We ran PBEsol on a slab model of the (001) surface of molybdenum disilicide (MoSi2) (around 8 angstroms thick, outermost silicon swapped out for germanium) and found that its density of states within about 0.2 eV of the Fermi energy is 0.578 states/eV per atom. We ran r²SCAN on a (101) slab of B2FeMn2 (space group No. 127) (7.7-Å-thick slab) and found that its density of states within about 0.2 eV of the Fermi energy is 0.502 states/eV per atom, its spin polarization ratio near the Fermi energy is 7.64 % and its maximum spin magnetic moment on a single atom is 3.564 Bohr magnetons.